RhSi (space group Pnma), manganese impurity atoms dissolved, chemical-potential range limited by precipitation of the pure elements or by vacancies forming spontaneously, without other compounds as competing phases by PBEsol on r2SCAN geometries (remark: the same calculation in r2SCAN missed its lab check; this route is in doubt) -> Rh-rich equilibrium activation enthalpy of diffusion via V_Rh, with its most stable site as the zero of energy 5.92 eV, Q (V_Rh mechanism, equilibrium, Si-rich, from the most stable site) 3.81 eV
RhAl (space group Pm-3m), dissolved Mg, rich limits set by the pure elements or spontaneous vacancies, ignoring other compounds by r2SCAN (remark: this method missed its lab check; this route is in doubt) -> Rh-rich equilibrium activation enthalpy of diffusion via V_Rh, with its most stable site as the zero of energy 9.61 eV, Q (V_Rh mechanism, equilibrium, Al-rich, from the most stable site) 4.26 eV